First-principles data

When a random distribution of S on the Si sublattice of titanium silicide TiSi₂ (No. 70) (c = 11.9/100 per lattice site, or 18% relative to Si sites only, static ions, directional average) is calculated with LDA + Kubo-Greenwood on PBEsol geometries, the ρ_0 is 91.0 μΩ·cm and the residual electrical resistivity normalized by defect concentration is 7.6 μΩ cm per % of sites.
When the reaction of SiI₂(CH₃)₂ with HI to form SiI₃CH₃ and CH₄ in the gas phase is calculated with r2SCAN-D4//ωB97X-D3(BJ), the molar reaction enthalpy Δ_rH at T = 298 K is -69.3 kJ mol⁻¹.
We ran ωB97M-V//ωB97X-D3(BJ) on PtF₆ + In(CH₃)₃ → Pt(CH₃)F₅ + In(CH₃)₂F (gas-phase ligand exchange) (remark: not checked against measurements; a species has a lower, rearranged form; strong spin-orbit coupling is left out; a species is a high-lying triplet, not what would really form) and found that its molar reaction enthalpy Δ_rH at T = 298 K is -232.6 kJ mol⁻¹, its reaction Gibbs energy Δ_rG at 100 °C and 1 bar is -244.4 kJ mol⁻¹, its reaction Gibbs energy Δ_rG at 200 °C and 1 bar is -247.5 kJ mol⁻¹, its reaction Gibbs energy Δ_rG at 300 °C and 1 bar is -250.5 kJ mol⁻¹ and its reaction Gibbs energy Δ_rG at 400 °C and 1 bar is -253.6 kJ mol⁻¹.
When an O atom (bonded to 3 Ga; 2.68 Å from the defect) at an O vacancy (charge +2; the missing O was bonded to 3 Ga; nearest metals Ga at 2.1 Å, Ga at 2.2 Å, Ga at 3.0 Å, Ga at 3.1 Å and Ga at 3.3 Å) in amorphous Ga₂O₃ (a-Ga₂O₃) is calculated with LAK on r2SCAN geometries (remark: such values missed their lab check; a learned potential made the glass), the ¹⁷O NMR quadrupolar coupling parameter C_Q is 6.07 MHz.